Computed values

According to DFT-PBEsol, the mercury indium gallium sulfide HgInGa4S8 (P-42m) (using the HgInGa4Se8 cell parameters) has a density of states N(E) averaged over approximately EF ± 0.4 eV of 0.246 states/eV per atom. At the DFT (r2SCAN) level, Nb4SiC3 (P63/mmc) shows a density of states N(E) averaged over approximately EF ± 0.4 eV of 0.428 states/eV per atom. At the AM05 level, cubic PdSe2 (pressurized to 2 GPa) shows a density of states N(E) averaged over approximately EF ± 0.4 eV of 0.556 states/eV per atom. According to optPBE-vdW, the chromium silver cadmium selenide Cr4AgCdSe8 (F-43m) has a density of states N(E) averaged over approximately EF ± 0.4 eV of 0.359 states/eV per atom, a near-EF spin polarization of 67.45 % and a maximum site-projected spin moment of 2.939 μB. According to optB86b-vdW, the plutonium ruthenium silicide PuRu2Si2 (Fmmm) (+3.6% (001) biaxial strain) (remark: not the ground state) has a density of states N(E) averaged over approximately EF ± 0.4 eV of 1.660 states/eV per atom and a maximum site-projected spin moment of 4.908 μB. According to DFT (r2SCAN), the strontium tungsten nitride Sr3W2N6 (I4/mmm) (using the Ca3W2N6 cell parameters) has a density of states N(E) averaged over approximately EF ± 0.4 eV of 0.084 states/eV per atom. According to vdW-DF2, the V-Au compound VAu2 (Cmcm) (+2.4% (010) biaxial strain) has a density of states N(E) averaged over approximately EF ± 0.4 eV of 0.874 states/eV per atom and a maximum site-projected spin moment of 2.276 μB. At the DFT (LDA) level, the hafnium tantalum tungsten nitride Hf3Ta2WN6 (P3m1) (-1.5% uniaxial strain parallel to [11-20]) shows a density of states N(E) averaged over approximately EF ± 0.4 eV of 0.313 states/eV per atom. At the AM05 level, the barium hafnium oxide Ba2Hf13O22 (Cmce) shows a density of states N(E) averaged over approximately EF ± 0.4 eV of 0.279 states/eV per atom. According to DFT (r2SCAN), the Pt-Co-Ru-Al compound Pt2CoRu5Al8 (I4/mmm) (+1% (100) biaxial strain) has a density of states N(E) averaged over approximately EF ± 0.4 eV of 0.453 states/eV per atom, an energy difference ΔE with respect to the unstrained lattice of 3.440 meV/atom and an average of the two in-plane principal stresses (tension taken as positive) of 4.104 GPa. According to OFR2, W3MoMn8 (P3m1) has a density of states N(E) averaged over approximately EF ± 0.4 eV of 1.260 states/eV per atom. According to DFT (r2SCAN), the cobalt iron aluminum silicide Co8Fe4AlSi3 (Pm-3m) has a density of states N(E) averaged over approximately EF ± 0.4 eV of 0.234 states/eV per atom, a near-EF spin polarization of 38.13 % and a maximum site-projected spin moment of 3.059 μB. At the DFT-PBEsol level, Hf2NiCu3AlGa (P3m1) (+1.5% (0001) biaxial strain) shows a density of states N(E) averaged over approximately EF ± 0.4 eV of 0.427 states/eV per atom, an energy difference ΔE with respect to the unstrained lattice of 6.088 meV/atom and an average of the two in-plane principal stresses (tension taken as positive) of 4.477 GPa. According to DFT-PBEsol, B4Al3NAs6 (R3m) has a density of states N(E) averaged over approximately EF ± 0.4 eV of 0.103 states/eV per atom. At the DFT (r2SCAN) level, Sn3Si3P8 (Pm) shows a density of states N(E) averaged over approximately EF ± 0.4 eV of 0.144 states/eV per atom. At the hybrid DFT (HSE06) level, Sn5ZnSe3Te3 (P3m1) shows a density of states N(E) averaged over approximately EF ± 0.4 eV of 0.093 states/eV per atom.